Formula; Symmetry; Functional; Remark; Result
DyOCl; P4/nmm; r2SCAN; -; "shear modulus G 40 GPa; Young modulus 103 GPa"
(041) Hf₂LaN₁₀Ta₂Y₃ surface; P1, #1; r2SCAN; may be polar; E_surf 1.78 J/m^2